Computed values

| Formula | Symmetry | System | Theory | Remark | Result |
|---|---|---|---|---|---|
| amorphous In-Ga-Zn-O (In:Ga:Zn = 3:1:1) | - | O atom (bonded to 2 In and 2 Ga at 1.95 to 2.47 Å), defect-free, quenched sample 6 | r²SCAN | such values missed their lab check; a learned potential made the glass | quadrupole coupling C_Q of ¹⁷O 1.30 MHz; field-gradient asymmetry η 0.61 |
| excess Ru atom in non-crystalline CaMgSi₂O₆ | - | charge -1, Fermi level at mid-gap, mean over cells' lowest sites | r²SCAN | not checked against measurements; a learned potential made the glass | solution energy (against bulk Ru) 4.75 eV; solution energy (against a free Ru atom) -1.52 eV |
| reaction Ru(cymene)(tmm)* + O* → Ru(tmm)* + cyclo[C(CH(CH3)2)CH(O)CHC(CH3)CHCH]* on Ru(0001) precovered with 7.5 O per nm² | - | 1.59 nm² cell, cymene: p-cymene, tmm: trimethylenemethane | rev-vdW-DF2 | this method missed its lab check on clean surfaces' barriers; only an estimate, as no saddle converged | activation barrier from the separately adsorbed reactants 2.64 eV |
| α-Al2O3 | R-3c | Ca on Al's site next to La on Al's site, charge 0, spin 1/2, about C1 symmetry | PBEsol on HSE06 geometries | - | net spin on all the Al atoms 0.00 electrons; net spin on all the Ca atoms 0.00 electrons; net spin on all the La atoms 0.04 electrons; net spin on all the O atoms 0.96 electrons |
| O-vacancy–2H complex near the interface of an orthorhombic Hf₀.₅Zr₀.₅O₂(100) layer on amorphous SiO₂ | - | 0.3 Å into the orthorhombic Hf0.5Zr0.5O2 from interface 1 | HISS | one site in one model; a metastable level in HSE06; the passivant doesn't stay bonded at the defect; its depth differs with its charge; the same calculation in HSE06 missed its lab check | transition level above valence band of orthorhombic Hf0.5Zr0.5O2 (+3/+2) 2.17 eV |
| a 3-layer stack of H-MoTe2 in AbA BaB AbA stacking | - | sites lettered from the bottom, anions in capitals | rev-vdW-DF2 | not checked against measurements; sensitive to the choice of valence shells | interlayer binding energy (per interface) 24.01 meV/Å² |
| amorphous In-Ga-O with In:Ga = 3:1 | - | O atom (bonded to 4 In; 2.91 Å from the defect) at an O vacancy (charge 0; the missing O was bonded to 3 In and 1 Ga; nearest metals In at 1.5 Å, In at 2.4 Å, Ga at 2.5 Å, In at 2.6 Å and In at 2.8 Å) | LAK on r2SCAN geometries | such values missed their lab check; a learned potential made the glass; it may ionize in a larger cell; includes a lasting rearrangement of the glass | quadrupole coupling C_Q of ¹⁷O -3.60 MHz |
| a regular Al-O bond near the interface of Al2SiO5 on GaN(0001) | - | 1.4 Å into the amorphous Al2SiO5 from interface 1, the Ga face, (0001), of GaN against Al2SiO5, total charge 0, reaction: among the atoms of Al-O + HF, a step that breaks O-H, O-Al, O-Al, Al-F, Al-O and Al-F and forms O-H, Al-O, Al-F and Al-O | HSE06 + transition-state theory with a kT/h prefactor | one path at one site in one model; a more direct path may be much lower; an end point may not be fully relaxed; more than one step, with one saddle converged; not checked against measurements | log10 of the zero-point-corrected forward rate per second (at 125 °C) 0.8; log10 of the zero-point-corrected forward rate per second (at 400 °C) 6.0 |